{"compound": "P at the (10-11)[1-210] symmetric tilt grain boundary in hcp Ru", "system": "one solute atom per 0.66 nm²", "method": "DFT (r2SCAN)", "remark": "this method missed its lab check", "impurity segregation energy from substitutional solution in bulk ruthenium, energetically most favourable site (negative if bound) [eV]": -1.13}
{"compound": "polar orthorhombic Pca2_1 phase of ZrO2 with 12.5% of its cations replaced by La plane by plane in adjacent planes normal to its a axis and 3.12% of its O sites vacant for charge compensation", "system": "Zr28La4O62 cell at its equilibrium lattice parameters", "method": "DFT (PBEsol)", "remark": "not checked against measurements; a more distorted form of the stress-free polar phase is lower", "a-axis lattice parameter [Å]": 5.286, "lattice constant b [Å]": 5.135, "c-axis lattice constant [Å]": 5.136}
{"compound": "Ti", "space_group": "P6_3/mmc, #194", "system": "I2 stacking fault on (0001), biaxially compressed by 2% in the plane", "method": "DFT (r2SCAN)", "remark": "not checked against measurements", "fault energy per unit area [mJ/m²]": 331}
{"compound": "reaction Cu(hfac)(vtms)* → Cu(vtms)* + hfac* on Al-terminated θ-CuAl2(001) precovered with 15.9 Al per nm²", "system": "1.83 nm² cell, hfac: hexafluoroacetylacetonate, vtms: vinyltrimethylsilane, SiC5H12", "method": "harmonic transition-state theory on rev-vdW-DF2", "remark": "this method missed its lab check on clean surfaces' barriers; the saddle has no imaginary mode on a rigid slab; the surface itself rearranges; may be too fast, as any rise to the separated fragments isn't counted", "log10 γ at 300 °C, γ = reaction probability per gas-surface collision": 0.0}
{"compound": "gaseous Zr(NMe2)3", "system": "name: tris(dimethylamido)zirconium", "method": "ωB97M-V//ωB97X-D3(BJ)", "remark": "not checked against measurements; more diffuse functions might bind the anion more", "adiabatic electron affinity (AEA) [eV]": 0.08, "vertical photodetachment energy of the anion [eV]": 0.06}
{"compound": "Y2Si2O7 (amorphous)", "system": "reaction Y-O + H2O → Y-OH + H-O of one molecule with one Y-O bond, a single bond of length 2.32 Å selected for low TS energy, target Y bound to 8 O, departing O bound to 1 Si plus 2 Y at 100° and 163° from the bond", "method": "PBE0-D3(BJ) on r²SCAN+rVV10 geometries", "remark": "barely checked against measurements; a learned potential made the glass; other bonds change too; probably about 0.2 eV too low, to judge by coupled cluster on molecules; the search is unsure in glasses with a metal; the attacked bond doesn't fully break", "saddle-point energy (isolated molecule + pristine glass taken as zero) [eV]": -1.06, "activation energy E_a from the lowest-energy pre-reaction state at the bond [eV]": 0.57}
{"compound": "solid Cu(C5H2F7N2)2 (C5H2F7N2 has SMILES N=C(C(F)=C([NH-])C(F)(F)F)C(F)(F)F)", "system": "molecular crystal, space group P21/c, 2 formula units per primitive cell", "method": "PBE0-D4//rev-vdW-DF2", "remark": "the same calculation in rev-vdW-DF2 missed its lab check on differences between like compounds", "electronic energy change on sublimation (no vibrational terms) [kJ/mol]": 112.1, "ΔH_subl at T = 298 K [kJ/mol]": 107.8, "D4 dispersion contribution to the static sublimation energy [kJ/mol]": 121.3}
{"compound": "OH-terminated amorphous SiO2 (4.1 OH nm⁻²)", "system": "etch step (*O)2SiF2 + H2S(g) → (*O)SiF2(SH) + *OH (H2S breaking the Si-O back bond; once the site has reacted with 1 HF), reacting Si: initial d(Si-F) = 1.57, 1.58 Å, d(Si-O) = 1.60, 1.61 Å, 1.61 Å bond broken, 1.45 nm² supercell", "method": "rev-vdW-DF2//r²SCAN+rVV10", "remark": "r2SCAN+rVV10 missed its lab check on barriers; one patch of a glass that a learned potential made; one site of one small amorphous model; the surface is metastable, as it has a lower form", "E_act (adsorbed reactants → TS) [eV]": 1.58, "barrier height relative to the separated reactants [eV]": 1.19, "reverse barrier [eV]": 0.96}
{"compound": "surface reaction SiCl2F* → SiClF* + Cl* on the Ni-terminated δ-Ni2Si(100) surface (axes b < a < c)", "method": "RPBE//rev-vdW-DF2", "remark": "only an estimate, as no saddle converged", "forward activation barrier from the adsorbed reactant [eV]": 0.38}
{"compound": "hydroxylated In2O3 (bixbyite) (111), 3.4 bridging OH/nm^2", "system": "reaction O-H* + Sn(NMe2)4 → O-Sn(NMe2)3* + HNMe2 (first ligand exchange), surface supercell of 1.78 nm²", "method": "RPBE//r²SCAN+rVV10", "remark": "r2SCAN+rVV10 missed its lab check on barriers; a barrierless path may exist", "barrier height referenced to the adsorbed state [eV]": 0.13, "transition state energy with respect to the isolated reactants [eV]": 1.17, "reverse reaction barrier relative to the adsorbed product state [eV]": 0.59, "overall activation energy, largest rise from any state to a later one, with desorption included [eV]": 1.17}
{"compound": "Cu(111) with one Cu atom 2.1 Å below the surface replaced by Br", "method": "RPBE on rescaled rev-vdW-DF2 geometries", "remark": "the same calculation in rev-vdW-DF2 missed its lab check on pure metals", "reaction energy for substituting Br for Cu, consuming HBr(g) and yielding ½ H2(g) and Cu(s) [eV]": 2.53, "segregation energy ΔE_seg referenced to a like site 4.1 Å beneath the surface (negative values favour this site) [eV]": -0.15}
{"compound": "isolated As⁰–In⁰ atom pair", "system": "for the lowest-energy unrestricted determinant found", "method": "scalar-relativistic Hartree-Fock", "remark": "unlike r2SCAN's", "N↑ − N↓ at 0.4 Å separation": 2, "N↑ − N↓ at 0.7 Å separation": 2}